r²SCAN run on Ag3P11 [Cm] (remark: signs depend on the cell's orientation) finished: piezoelectric constant e31 = -0.18 C m⁻², piezoelectric constant e32 = 0.05 C m⁻², piezoelectric constant e33 = -0.06 C m⁻², piezoelectric constant e35 = 0.04 C m⁻²
HSE06 + SOC run on Ca6GeO8 [Fm-3m], electrons finished: thermoelectric power (TEP) at 600 K with doping of 1e+18 per cubic centimetre = -472 μV/K, thermoelectric power (TEP) at 600 K with doping of 1e+19 per cubic centimetre = -277 μV/K, thermoelectric power (TEP) at 600 K with doping of 1e+20 per cubic centimetre = -109 μV/K